Calculated properties

tetragonal NaLiBeGeSe4 [No. 82] / r2SCAN / volume: 23 Å³ per atom